Simulation summary

When As2 Ba2 Sn1 in No. 36 is calculated with MACE-MPA-0 (machine-learned potential), the K0 is 33 GPa.
We ran SevenNet-l3i5 (machine-learned potential) on Cd2 Hf1 O4 in No. 55 and found that its K0 is 110 GPa.
When Li2CdSiS4 in I-4 is calculated with MACE-MPA-0 (machine-learned potential), the K0 is 39 GPa.
When LiCuSb in P63mc is calculated with PET-OMAD-S (machine-learned potential), the K0 is 66 GPa.